According to GGA-PBEsol, a (112̄0)-oriented surface of cesium scandium cadmium bromide (CsScCdBr₆) in P312 (10.5 Å film) has an average nearest-neighbor distance of 2.667 Å, a separation of the film's two opposite outermost atomic planes of 10.65 Å and a min. internuclear distance of 2.454 Å. According to MACE-MPA-0 (machine-learned potential), neutral V_{Ge} in Cs₂GeBr₆ in Fm3̄m (36-atom cell, from the pure elements) has a defect formation energy of 4.41 eV.